DFT results

Task: estimate the r2SCAN meta-GGA result for Pt$_4$Rh(121) surface (I4/m, No. 87).
Answer: E$_{surf}$ 1.75 J m⁻²

Q: What does r²SCAN+rVV10 give for the (110) surface of PtCuZn2 (Fm-3m)?
A: The E$_{surf}$ is 1.58 J m⁻².

Q: What does r2SCAN meta-GGA give for the (20-25) surface of Ca2MgMoO6 (R3)?
A: The E$_{surf}$ is 1.34 J m⁻².

Q: What does r²SCAN+rVV10 give for the (11-1) surface of Sn2Ta2O7 (C2/c)?
A: The E$_{surf}$ is 0.90 J m⁻².